AlN, Gd on the Al site, neutral charge state; GGA-PBEsol; distance from Gd to N (the 3 nearest N) 2.16 Å; stretching force constant between Gd and N (the 3 nearest N) 12.7 eV/Å²; distance from Gd to N (the 4th nearest N) 2.22 Å; stretching force constant between Gd and N (the 4th nearest N) 9.5 eV/Å²
O interstitial in amorphous In-Ga-Zn-O (In:Ga:Zn = 1:2:1), site forming a peroxide in charge state 0, one O bonded to Ga (1.89 Å) and Zn (2.09 Å), the other to Zn (2.03 Å) and In (2.16 Å); HSE (remark: a learned potential made the glass; not checked against measurements, and a related check on crystals missed; a single hole may be bound too weakly; one site in one model; a lower form of another sort isn't counted); effective correlation energy U -1.66 eV
Mo(110) (clean surface), reaction [C6H17N2Si]* + Hf(NMe2)4 → NMe2* + [C6H17N2Si]Hf(NMe2)3* (Hf(NMe2)4 = tetrakis(dimethylamido)hafnium) at a full inhibitor layer of bis(dimethylamino)dimethylsilane (bound by SiMe2(NMe2)2 → SiC6H17N2* + ½ H2; 2.0 per nm²), slab cell with a surface area of 1.54 nm²; r2SCAN+rVV10 (remark: not checked against measurements; from a constrained structure, not a true saddle); transition-state energy (relative to the separated reactants) 2.50 eV; activation barrier (from the adsorbed state) 3.18 eV
N_O in the W(110)/a-Al2O3/W(110) stack with 6.2 excess O per nm², d = 1.2 Å from the electrode's outermost plane, interface 1, 1 Al + 3 W coordination, 8.8×10¹³ cm^-2; r²SCAN (remark: one site in one model; not checked against measurements); formation energy at the electrode's Fermi level (against N2 molecules and O2 molecules) 2.06 eV
reaction Rh(cod)Cp(g) + 13 NH3(g) → Rh(s) + 13 HCN(g) + 43/2 H2(g), cod: 1,5-cyclooctadiene; CCSD(T) with measured sublimation enthalpies; reaction enthalpy at 298 K 21.80 eV
orthorhombic (Pca2_1) Hf0.5Zr0.5O2(001) ferroelectric capacitor with W(110) electrodes at zero bias, 8 cation planes thick, ordered alloy, bcc W strained to fit the film, abrupt single-domain model, polarization counted from cubic fluorite, with 1/2 O removed for each outermost cation at its top interface, at the top electrode; TASK on r2SCAN+rVV10 geometries (remark: the same calculation in r2SCAN+rVV10 missed its lab check; includes any change in the interface's bonding); change in the electron barrier on polarization switching (pointing away from the electrode minus toward it) 0.62 eV
AlHCp adsorbed on Al-terminated θ-CuAl2(001); rev-vdW-DF2; net Bader charge on the adsorbate -0.57 e; work function change on adsorption (one adsorbate per 1.46 nm²) -0.24 eV; highest harmonic wavenumber of the adsorbate 3152 cm-1
Ga-Zn-O in the amorphous phase (Ga:Zn at. ratio 1:5), Zn atom (neighbours O at 1.83, 1.91 and 1.96 Å; nearest metal Zn at 2.94 Å; 2.34 Å from the defect) at an O vacancy (charge +1; the missing O was bonded to 5 Zn; nearest metals Zn at 2.2 Å, Zn at 2.2 Å, Zn at 2.3 Å, Zn at 2.4 Å and Zn at 2.7 Å); r²SCAN (remark: not checked against measurements; a learned potential made the glass; it may ionize in a larger cell; the isotropic part lacks core polarization; this form is never the stable one in HSE06); isotropic ⁶⁷Zn hyperfine coupling 12.8 MHz; principal ⁶⁷Zn hyperfine value (smallest in size) 10.0 MHz; principal ⁶⁷Zn hyperfine value (middle in size) 12.0 MHz; principal ⁶⁷Zn hyperfine value (largest in size) 16.4 MHz
the gas-phase reaction CoCp(CO)(NH3) → CoCp(CO) + NH3; a collision-limit estimate on ωB97M(2)//PBE0-D3(BJ) (remark: not checked against measurements; a ground state's spin is unsure); log10 of an upper bound on the high-pressure rate constant in s⁻¹ (200 °C) 10.8; log10 of an upper bound on the high-pressure rate constant in s⁻¹ (300 °C) 11.7; log10 of an upper bound on the high-pressure rate constant in s⁻¹ (400 °C) 12.4
nitrogen-on-oxygen substitutional defect in amorphous indium-gallium-zinc oxide (In:Ga:Zn molar ratio of 2:3:1), on a host O site, original nearest neighbours Ga (1.86 Å), Ga (2.06 Å), In (2.20 Å) and In (2.23 Å); r²SCAN (remark: a learned potential made the glass; not checked against measurements, and a related check on crystals missed; one site in one model); reaction energy of filling the O vacancy (negative if favourable) (from ½N2, charge 0 when empty and -1 when filled, Fermi level at the conduction band minimum) -0.78 eV; reaction energy of filling the O vacancy (negative if favourable) (from ½N2, charge +2 when empty and -1 when filled, Fermi level at the conduction band minimum) -0.60 eV
gas-phase reaction Si(SiH3)F3 → SiF3 + SiH3; CCSD(T)//PBE0-D3(BJ); bond dissociation enthalpy at 298 K 345.3 kJ/mol
GaN, nitrogen–gallium divacancy, charge 0, atom: Ga with 3 N at 1.86 to 1.88 Å, 2.3 Å from the defect; HSE06 ΔSCF on r2SCAN geometries (remark: such values missed their lab check, which had only other elements); core-level Ga 2p binding-energy shift (relative to the perfect crystal) 1.17 eV
hydroxylated low-cristobalite SiO2(101) with 4.9 non-geminal silanols per nm², etch step (*O)3Si(OH) + HF(g) + HF(g) → (*O)3SiF + HF(g) + H2O(g) (HF replacing OH, with a second HF as the proton's relay), A = 1.63 nm² per surface cell; rev-vdW-DF2//r2SCAN+rVV10 (remark: not checked against measurements); co-adsorption energy of both molecules before reaction (negative if bound) -1.10 eV; reaction energy (from the separated reactants to the separated products) -0.30 eV; reaction energy (from the separated reactants to the adsorbed products, before desorption) -1.63 eV; desorption energy of both gaseous products 1.32 eV
Si, Mg substitutional, charge +1, spin 3/2, about Td symmetry, nucleus: Mg with 4 Si at 2.59 to 2.62 Å, part of the defect and with the most spin; DD-PBE0 on HSE06 geometries; quadrupole coupling eQVzz/h of ²⁵Mg 0.00 MHz; net spin on the atom (in its Voronoi cell) 0.297 electrons
an isolated pair of neutral Sn and Os atoms, lowest electronic state found, classical scattering by the repulsive part of the potential, by centre-of-mass energy; scalar-relativistic LDA (remark: not checked against measurements); momentum-transfer cross section (at 100 eV) 5.48 Å²; momentum-transfer cross section (at 300 eV) 3.62 Å²; momentum-transfer cross section (at 1000 eV) 2.10 Å²; momentum-transfer cross section (at 3000 eV) 1.19 Å²
amorphous In-Ga-Zn oxide (In:Ga:Zn = 1:3:2), 13 non-hydroxyl O atoms (those within 4 Å of the defect) at interstitial H (charge -1; as a hydroxyl; nearest metals Ga at 2.5 Å, Zn at 2.5 Å, Ga at 2.6 Å, In at 3.0 Å and Zn at 3.4 Å); r²SCAN (remark: not checked against measurements; a learned potential made the glass; metals trap two of the electrons, and in HSE06 such forms are almost never as stable as charge +1; without the cell's charged background, about 0.2 eV higher per unit of positive charge); mean initial-state O 1s binding-energy shift (relative to the same atoms without the defect) -0.15 eV
loss of H⁺ from gas-phase SnHF⁺ leaving neutral SnF; ωB97M-V//ωB97X-D3(BJ) (remark: not checked against measurements); dissociation energy at 0 K 6.63 eV
rutile (TiO2), Hf on the Ti site, each chemical potential set to the energy per atom of the pure element; r2SCAN with HSE06 band edges (remark: not checked against measurements); formation energy with Fermi level in mid gap -1.01 eV; most stable charge with Fermi level in mid gap 0.00 e
4H-SiC (space group P6_3mc), missing C atom complexed with O on the C site, 4H polytype, charge +2, on the C site with 4 Si at 1.89 Å and the C site with 4 Si at 1.88 to 1.90 Å, atom: C with 4 Si at 1.85 to 1.92 Å, 3.0 Å from the defect; PBEsol ΔSCF on r2SCAN geometries (remark: such values missed their lab check); core-level C 1s binding-energy shift (relative to the same site in the perfect crystal) 1.02 eV; core-level C 1s binding-energy shift (relative to the mean over C's sites in the perfect crystal) 1.00 eV
amorphous HfO2 surface with an OH density of 6.7 nm⁻², reaction O-H* + HfCl4 → O-HfCl3* + HCl at a full inhibitor layer of butylamine (bound by BuNH2 + OH* → C4H10N* + H2O; 4.2 per nm²), 10 Pa gas pressure, 1.19 nm² cell; transition-state theory on optB88-vdW//r2SCAN+rVV10 (remark: not checked against measurements; from a constrained structure, not a true saddle; one patch of a glass that a learned potential made; the top may be a constrained point on the way into the layer; with estimated vibrations); log10 of the net rate per site in s⁻¹, ignoring competing reactions (150 °C) 1.1; log10 of the net rate per site in s⁻¹, ignoring competing reactions (250 °C) 0.6; log10 of the net rate per site in s⁻¹, ignoring competing reactions (350 °C) 0.3
W(110) (clean surface), MoCl5 adsorbed on a full inhibitor layer of bis(dimethylamino)dimethylsilane (bound by SiMe2(NMe2)2 → SiC4H12N* + C2H6N*; 1.3 per nm²), slab cell with a surface area of 1.48 nm²; rev-vdW-DF2//r2SCAN+rVV10 (remark: not checked against measurements; the adsorbed precursor is ionized, so this holds only at about one per cell); molecular adsorption energy (negative if bound) -1.63 eV
AlNi (space group Pm-3m), carbon substituting for nickel at an off-centre position, CsCl prototype, 108 atoms in the defect-free supercell; r²SCAN (remark: not checked against measurements; the lone C has another site of nearly the same energy); site preference energy (by which it's more stable than C off-centre on a vacant Al site, with the chemical potentials of the host's elements equally far below the pure elements') 0.35 eV; site preference energy (by which it's more stable than interstitial C, with the chemical potentials of the host's elements equally far below the pure elements') 0.04 eV
gaseous RuOCl, name: chlorooxoruthenium; ωB97M-V//ωB97X-D3(BJ) (remark: not checked against measurements; a ground state's spin is unsure; lacks the spin-orbit correction); vertical ionization energy 9.65 eV
amorphous indium gallium zinc oxide with an atomic ratio of In:Ga:Zn = 5:1:3, O atom (bonded to 2 In and 1 Ga; 3.68 Å from the defect) at an O vacancy (charge 0; the missing O was bonded to 2 In, 1 Ga and 1 Zn; nearest metals Ga at 1.7 Å, Zn at 1.7 Å, In at 2.5 Å, In at 3.0 Å and Ga at 3.5 Å); r²SCAN (remark: such values missed their lab check; a learned potential made the glass); quadrupole coupling C_Q of ¹⁷O 4.89 MHz; field-gradient asymmetry η 0.46
loss of one H atom from adsorbed SiHCl to the surface, forming SiCl* and H*, on Si-terminated Mo5Si3(110); rev-vdW-DF2; Si-H distance in the transition state (breaking bond) 1.86 Å; magnitude of the transition state's imaginary frequency (rigid slab) 148 cm-1; net Bader charge on the adsorbate in the transition state -0.29 e; zero-point correction to the forward barrier -0.05 eV
SnP (space group I4mm), r2SCAN structure; r2SCAN + Boltzmann transport with a constant relaxation time (remark: this method missed its lab check on Hall coefficients for a constant mean free path; so anisotropic that a polycrystal's value can lie far from the mean); ordinary weak-field Hall coefficient at 295 K (negative if electron-like) (field along a) -3.31 ×10⁻¹⁰ m³/C; ordinary weak-field Hall coefficient at 295 K (negative if electron-like) (field along c) -2.23 ×10⁻¹⁰ m³/C; ordinary weak-field Hall coefficient at 295 K (negative if electron-like) (averaged over directions) -2.95 ×10⁻¹⁰ m³/C
180° domain boundary on (31-40) in wurtzite CdSe, kinked IDB*, kink spacing 3½ cells, migrating by kink motion, +3% biaxial strain perpendicular to the polar axis; r2SCAN+rVV10 (remark: not checked against measurements; small changes of the gap are unreliable); theoretical band gap (of a single domain, on the supercell's k-mesh) 0.96 eV; theoretical band gap (with the walls, on the supercell's k-mesh) 0.96 eV; valence band edge relative to a single domain's 0.02 eV; conduction band edge relative to a single domain's 0.02 eV
monoclinic ZrO2 (space group P21/c), Si on Zr's site, charge -1, spin 1/2, about C1 symmetry, nucleus: O with 1 Si at 1.69 Å and 2 Zr at 2.15 to 2.16 Å, 1.69 Å from the atom with the most spin; HSE; principal ¹⁷O hyperfine value (smallest in size) -22.6 MHz; principal ¹⁷O hyperfine value (middle in size) -23.3 MHz; principal ¹⁷O hyperfine value (largest in size) -47.1 MHz; core-polarization part of the isotropic ¹⁷O hyperfine coupling 5.88 MHz
intermediate in the aqueous cleavage of the Si-Si bond of SiH2-Si on an edge of a ten-atom cage cut from silicon and capped with H, as on a (100) face (a cluster model of silicon) by F⁻, 3 further explicit waters, etchant at 1 mol/L, direct path with no adduct; at this point: with the bond broken and a new group on the center; ωB97M-V/SMD//B3LYP-D4; Si-Si Wiberg bond order (bond to the leaving group) 0.06; intrinsic atomic orbital charge on the central Si 0.86 e; intrinsic atomic orbital charge on the leaving Si -0.32 e; Si-F Wiberg bond order (new bond) 0.54
amorphous SiO2 with one OH group to six Si (modelled as Si36O75H6), reaction Si-O + HF → Si-F + H-O of one molecule with one Si-O bond, at one 1.61 Å bond picked as typical, with the attacked Si bonded to 4 O, and the leaving O to 2 Si at an angle of 156° to the bond, at the transition state; r2SCAN+rVV10 (remark: the glass is a bond-switching model; the attacked bond doesn't fully break); Bader charge of the attacked Si 3.27 e; Bader charge of the leaving O -1.56 e; Bader charge of the molecule's F -0.83 e; Bader charge of the transferred H 0.70 e
β-Si3N4 (space group P63/m), Fe on Si's site, charge 0, spin 2, about Cs symmetry, nucleus: Fe with 4 N at 1.81 to 1.86 Å, part of the defect and with the most spin; HSE (remark: transition-metal guests' couplings missed their lab check; the ground state is unsure; the orbital term is left out, and may be large); principal ⁵⁷Fe hyperfine value (smallest in size) -8.75 MHz; principal ⁵⁷Fe hyperfine value (middle in size) -12.2 MHz; principal ⁵⁷Fe hyperfine value (largest in size) -21.2 MHz; core-polarization part of the isotropic ⁵⁷Fe hyperfine coupling -28.6 MHz
CuAu-type In0.5Ga0.5As, interstitial H complexed with a missing Ga atom, alternating In and Ga (001) planes (real alloy largely random), charge state -2; r²SCAN (remark: such values missed their lab check; one k-point can split like atoms by about 0.3 eV); initial-state As 3d binding-energy shift from the perfect crystal (one atom 2.1 Å from the defect's centre) -0.26 eV; initial-state As 3d binding-energy shift from the perfect crystal (mean over 2 atoms 2.5 Å from the defect's centre) -0.97 eV; initial-state As 3d binding-energy shift from the perfect crystal (one atom 2.6 Å from the defect's centre) -0.95 eV